First-principles data

| formula | space group | system | theory | calculated band gap E$_{g}$ [eV] |
|---|---|---|---|---|
| orthorhombic BiGaO$_{3}$ (010) | Pmc2$_{1}$ | 11.8 Å slab | PBEsol | 1.6 |
| orthorhombic Sc$_{3}$InN$_{4}$ (001) | Pmmn | 12.7 Å slab | PBEsol | 0.0 |
| tetragonal Au$_{3}$Ag$_{5}$ (100) | I$\bar{4}$m2 | 6.1 Å slab | PBEsol | 0.0 |
| cubic AuNiSb (110) | F$\bar{4}$3m | 10.6 Å slab | r2SCAN+rVV10 | 0.0 |
| monoclinic MnNiS$_{4}$ | C2/m | free-standing 2D crystal, 2 monolayers | LDA | 0.0 |
| Zr$_{6}$CO$_{2}$ | - | thin film exposing the (10$\bar{1}$0) face, ca. 15 Å thick, in the ordered crystal's own setting | PBEsol | 0.0 |
| HgSnBi$_{2}$ | - | thin film exposing the (11$\bar{2}$0) face, ~9 Å thick ({110} of the parent cubic lattice), outermost Hg replaced by Cd | HSE06 | 0.0 |
| CsFe2Se3 | Cmcm | - | HSE06 | 0.0 |